CdTlKSiS4 (I222) | SCAN (remark: doubtful: it includes the strain energy of another functional's geometry) | heat of formation: -0.9 eV atom⁻¹
IrAgCu2Al4 (P3m1) | HSE06 (remark: doubtful: it includes the strain energy of another functional's geometry) | heat of formation: -0.4 eV atom⁻¹